1. Sn3As2S6 in P-3, 119Sn Mössbauer resonance: r2SCAN+rVV10 mean isomer shift against CaSnO3 or SnO2 3.93 mm/s
2. Ta2VB6 in P6/mmm: DFT (r2SCAN) reflectance (450 nm) 55 %, reflectance (550 nm) 66 %, reflectance (633 nm) 72 %, reflectance (650 nm) 73 %
3. RbSr2F6 in Fmmm: DFT (r2SCAN) states at the Fermi level 0.25 per eV per atom
4. NbIr3In2 in P4/mmm: DFT (r2SCAN) electrons per atom (filled shells, Nb 4d) 4.0, band centre from the Fermi level (filled shells, Nb 4d) -3.07 eV, electrons per atom (filled shells, Ir 5d) 8.1, band centre from the Fermi level (filled shells, Ir 5d) -2.88 eV, electrons per atom (filled shells, In 5s) 1.0, band centre from the Fermi level (filled shells, In 5s) -7.19 eV